{"formula": "TaWIrCo5 intermetallic", "sg": "#38", "xc": "LDA", "computed band gap Eg [eV]": 0.00}
{"formula": "BaCo3Ni2 intermetallic", "sg": "#191", "xc": "HSE06", "remark": "doubtful: the cell isn't fully relaxed", "computed band gap Eg [eV]": 0.00}
{"formula": "HfSnO4", "sg": "P-4m2", "xc": "r²SCAN", "computed band gap Eg [eV]": 2.58}
{"formula": "Sr3Mg2Ag2Bi4 intermetallic", "sg": "#164", "case": "(0001) plane strained biaxially by -1.2%", "xc": "SCAN0", "computed band gap Eg [eV]": 0.90}